Simulation summary

DFT (PBEsol) predicts that Fe6CSi2 (space group P-62m) (ferromagnetically ordered) has an E_f of -0.3 eV/atom.